r2SCAN+rVV10 gives polar orthorhombic (Pca21) Hf0.5Zr0.5O2 with Al on 6.25% of the cation sites and P on 6.25% of the cation sites (stress-free, one quasi-random Hf14Zr14Al2P2O64 cell, single domain, axis 1 the long one and 3 along the polarization as counted from fluorite) (remark: not checked against measurements; uncertain, as one strain is very soft) a piezoelectric coefficient d$_{31}$ of -4.2 pm/V, a piezoelectric coefficient d$_{32}$ of -3.0 pm/V, a piezoelectric coefficient d$_{15}$ of -3.0 pm/V and a piezoelectric coefficient d$_{24}$ of 8.8 pm/V.